Simulation summary

Formula & Symmetry & Case & expt. & Method & Remark & Result \\
\hline
trigonal Rb$_2$NaCoH$_6$ & P-3m1, #164 & - & - & HSE06 & - & calculated band-gap energy 4.2 eV \\
tetragonal Pt$_5$AlGe & P4/mmm, #123 & - & - & HSE06 & - & average volume per atom 15 A^3/atom \\
rhombohedral TaSeS & R3m, #160 & ordering with R3m symmetry, 25% of pairs unlike & - & mBEEF & doubtful: it includes the strain energy of another functional's geometry & E − E(R3m order, 15% unlike pairs) -9.720 meV per atom \\
hexagonal Zr$_6$MnSn$_2$ & P-62m, #189 & under 8 GPa & - & SOGGA11 & - & average volume per atom 21 A^3/atom \\
hexagonal CaZnSi & P6$_3$/mmc, #194 & -2.25% biaxial strain parallel to (0001) & - & N12-SX & - & calculated band-gap energy 0.0 eV \\
tetragonal Mo$_3$Co$_4$Ni$_5$ & P4/mmm, #123 & - & - & PET-OMat-S (machine-learned potential) & - & average volume per atom 12 A^3/atom \\
monoclinic Ge$_2$BiSbSe$_6$ & Cm, #8 & lattice fixed to that of Ge$_2$BiSbTe$_6$ & - & HSE06 & - & calculated minimum vertical band gap 1.637 eV \\
tetragonal Ba$_2$ZrTiO$_6$ & P4/mmm, #123 & - & - & PBEsol & - & heat of formation -3.3 eV per atom \\
Nb2Co3Sn2 & R3m & - & - & PBEsol & - & calculated density 9.246 g/cm³; mean NN distance 2.569 angstrom; lattice parameter a 4.246 angstrom; unit cell dimension c 20.71 angstrom; avg. 1NN shell distance (Nb site) 2.723 angstrom \\
tetragonal Pt$_2$Pd$_3$Cu & P4/mmm, #123 & uniaxially strained by +0.8% along [100] & - & PBEsol & - & average volume per atom 14 A^3/atom \\
tetragonal Na$_2$H$_4$InO$_4$Cl & P4/nmm, #129 & - & - & PBEsol & doubtful & hole conductivity effective mass (directional harmonic mean) 5.871 m0 \\
Lu2Co3NiSi4 & C222 & - & - & PET-OMat-S (machine-learned potential) & - & bulk modulus B 146 GPa \\
orthorhombic In$_2$Ga$_3$P$_5$ & Imm2, #44 & +1.6% (100) biaxial strain, out-of-plane dimension fixed & Ga0.6In0.4P (alloy, F-43m): band gap 1.85 eV (approximate, 30-35 nm film made by In ion implantation into GaP(111) and annealing) & r2SCAN+D4 & - & calculated band-gap energy 1.3 eV \\
Nb2V2CN3 & Cmmm & - & - & MACE-MPA-0 (machine-learned potential) & - & heat of formation -0.9 eV per atom \\
hexagonal SrLiP & P6$_3$/mmc, #194 & - & - & r²SCAN & - & average volume per atom 22 A^3/atom \\
rhombohedral HgPtF6 & R-3 & under uniaxial strain of +0.8% in the [0001] direction & - & PBEsol & - & calculated band-gap energy 1.7 eV \\
trigonal Sn$_2$TeSe$_6$ & P-31m, #162 & - & - & M08-HX & - & calculated minimum vertical band gap 3.608 eV \\
orthorhombic SnVF$_5$ & Immm, #71 & ferromagnetically ordered & - & r²SCAN & - & average volume per atom 16 A^3/atom \\
rhombohedral Y$_3$MoSe$_6$ & R-3, #148 & - & - & SOGGA & doubtful & largest local spin magnetic moment μ$_{spin}$ 1.859 μB \\
monoclinic GdY$_3$Ga$_4$O$_{12}$ & Pm, #6 & - & - & SevenNet-0 (machine-learned potential) & - & modulus of rigidity (Hill average) 71.15 GPa; E$_{Hill}$ 187.4 GPa; ν$_H$ 0.317; polycrystalline longitudinal sound velocity 6.397 km/s; polycrystalline transverse sound velocity 3.314 km/s; Debye temperature from elastic constants 489.7 K \\
tetragonal Sc$_3$Ga$_2$N$_5$ & I-4m2, #119 & - & - & r2SCANh & - & calculated minimum vertical band gap 3.149 eV \\
monoclinic AgCuHgGeTe$_4$ & C2, #5 & chemically ordered, I-4 & - & PBEsol & - & average volume per atom 30 A^3/atom \\
rhombohedral Ga$_4$B$_3$As$_7$ & R3m, #160 & - & - & PET-OMAD-S+D3(BJ) (machine-learned potential) & - & heat of formation 0.0 eV per atom \\
Ir5GaAl4 & P4/mmm & +4.5% shear strain between [110] and [001] & - & HSE12s & - & calculated band-gap energy 0.0 eV \\
USb2 & Pnma & - & USb2 (Cu2Sb type, P4/nmm): formation enthalpy -41.5 kcal/mol (298 K) & HSE06 & doubtful: it includes the strain energy of another functional's geometry & heat of formation -0.7 eV per atom \\
tetragonal RuNiAl$_2$ & P4/mmm, #123 & +3% biaxial strain parallel to (100) & - & r²SCAN & doubtful & E$_{strain}$ 26.27 meV per atom \\
InB3P4 & Cm & - & - & PBEsol & - & average volume per atom 18 A^3/atom \\
rhombohedral HgCd$_3$S$_3$Te & R3m, #160 & - & - & PET-MAD-S 1.6 (machine-learned potential) & - & modulus of rigidity (Hill average) 14.96 GPa; E$_{Hill}$ 41.00 GPa; c$_{11}$ 77.69 GPa; c$_{12}$ 42.41 GPa; c$_{13}$ 37.97 GPa; c$_{33}$ 82.81 GPa \\
BaGeV2O8 & P-3m1 & - & - & PBEsol & without LO-TO splitting & top zone-centre optical mode 988 cm-1 \\
orthorhombic V$_2$O$_5$ & Pbam, #55 & [010]–[001] shear strain: +1.5% & - & r²SCAN & - & E$_{strain}$ 0.360 meV per atom; σ$_{shear}$ 0.556 GPa \\
monoclinic AlVCl$_4$I$_2$ & C2/m, #12 & - & - & CAM-B3LYP & - & calculated band-gap energy 5.4 eV \\
V2Hf2C3 & R3m & - & - & SG4 & - & density of states N(E) averaged over approximately E$_F$ ± 0.2 eV 0.531 states/eV per atom \\